Formula & Case & Functional & Remark & Result \\
\hline
surface of dried amorphous SiO$_{2}$, with exposed Si atoms under strain and 1.4 free OH per square nanometre & C atom (bonded to H, 2 C and Hf; one of 10 alike) of intact adsorbed HfCp2Cl2, θ = 0.69 nm⁻² & PBEsol ΔSCF on r2SCAN+rVV10 geometries & not checked against measurements; one small patch, and a learned potential made the glass; the surface is metastable, as it has a lower form & core-level C 1s binding-energy shift (relative to C bonded to H, 2 C and Hf in gaseous HfCp2Cl2) 0.52 eV \\
Ru(0001) (clean surface) & C atom (bonded to 3 H and N; one of 8 alike) of intact adsorbed Ti(NMe2)4, θ = 0.99 nm⁻² & r2SCAN ΔSCF on r2SCAN+rVV10 geometries & not checked against measurements & core-level C 1s binding-energy shift (relative to C bonded to 3 H and N in gaseous Ti(NMe2)4, a mean over 8 such atoms, after adding the adsorbate-free surface's work function) -0.34 eV; initial-state part of the C 1s shift (relative to C bonded to 3 H and N in gaseous Ti(NMe2)4, a mean over 8 such atoms, after adding the adsorbate-free surface's work function) 2.02 eV; final-state (screening) part of the C 1s shift (relative to C bonded to 3 H and N in gaseous Ti(NMe2)4, a mean over 8 such atoms, after adding the adsorbate-free surface's work function) -2.36 eV \\
monoclinic HfO$_{2}$($\bar{1}$11) hydroxylated to 2.3 bridged and 2.3 terminal OH groups/nm² & C atom (in C5H7O2; bonded to 3 H and C; one of 2 alike) of reacted acetylacetone (enol) (split into C5H7O2 (on Hf) and H (on O)), θ = 0.76 nm⁻² & PBEsol ΔSCF on r2SCAN+rVV10 geometries & not checked against measurements; other products may be lower & carbon 1s core-level shift relative to C bonded to 3 H and C in acetylacetone vapour, averaged over 2 such atoms -0.72 eV \\
hydroxylated monoclinic ZrO$_{2}$ ($\bar{1}$11) facet with 4.5 μ-OH groups per nm² & C atom (bonded to H, 2 C and Hf; one of 2 alike) of intact adsorbed HfCp(NMe2)3, θ = 0.75 nm⁻² & PBEsol ΔSCF on r2SCAN+rVV10 geometries & not checked against measurements; partly dissociated, with a bond stretched by over 18%; at best metastable, as a reacted form is lower; a bond of the surface opens & C 1s chemical shift ΔE$_{b}$ against C with H, 2 C and Hf neighbours in HfCp(NMe2)3 vapour -1.56 eV \\
bare Cu(111) & C atom (bonded to 3 H and Si; one of 3 alike) of intact adsorbed trimethyl(pyrrolidino)silane, coverage 0.67 per nm² & RPBE ΔSCF on r2SCAN+rVV10 geometries & not checked against measurements & core-level C 1s binding-energy shift (relative to C bonded to 3 H and Si in gaseous SiMe3(NC4H8), after adding the adsorbate-free surface's work function) -0.93 eV \\
bare α-Al2O3(0001) & C atom (bonded to 3 H and B; C-B 1.62 Å) of intact adsorbed BMe3, coverage 0.73 per nm² & PBEsol ΔSCF on r2SCAN+rVV10 geometries & not checked against measurements & core-level C 1s binding-energy shift (relative to C bonded to 3 H and B in gaseous BMe3) -1.40 eV \\
β-Si$_{3}$N$_{4}$ (0001) surface without adsorbates & C atom (bonded to 2 F and 2 C; C-F 1.33 Å, C-C 1.57 to 1.58 Å; one of 3 alike) of intact adsorbed octafluorocyclobutane, θ = 0.67 nm⁻² & HSE06 ΔSCF on r2SCAN+rVV10 geometries & not checked against measurements; the surface is metastable, as it has a lower form; at best metastable, as a reacted form is lower; less sure, as electrons probably drifted into a level that the hole pulls down & core-level C 1s binding-energy shift (relative to C bonded to 2 F and 2 C in gaseous C4F8) -0.19 eV \\
bare (101) surface of anatase TiO$_{2}$ & C atom (bonded to 3 H and C; one of 2 alike) of intact adsorbed acetone, θ = 0.86 nm⁻² & PBEsol ΔSCF on r2SCAN+rVV10 geometries & not checked against measurements & C 1s CLS referenced to C bonded to 3 H and C in the free acetone molecule -0.11 eV \\